Computed values

Within HSE, a cobalt-on-boron substitution in c-BN (spin magnetic moments of 1 and 2 μB in charge states +1 and 0, respectively) (remark: such energies were too low in their lab check) is found to have a vertical emission energy for radiative capture of an electron by the defect in charge state +1 of 4.26 eV, a vertical absorption energy for exciting an electron from the defect at charge 0 to the conduction band of 5.26 eV, a vertical transition energy for radiative hole capture, initial charge state 0 of 0.53 eV and a vertical absorption energy for exciting a valence band electron to the defect at charge +1 of 1.53 eV. Within HSE, the sulfur–vacancy complex (S_{O}–V_{O}) in ZnO (zinc oxide) (spin magnetic moments of 1 and 0 μB in charge states +1 and 0, respectively) (remark: one charge is never the lowest (negative U); such energies were too low in their lab check) is found to have a vertical emission energy for radiative capture of an electron by the defect in charge state +1 of 0.09 eV, a vertical absorption energy for exciting an electron from the defect at charge 0 to the conduction band of 2.15 eV, a vertical transition energy for radiative hole capture, initial charge state 0 of 0.40 eV and a vertical absorption energy for exciting a valence band electron to the defect at charge +1 of 2.45 eV.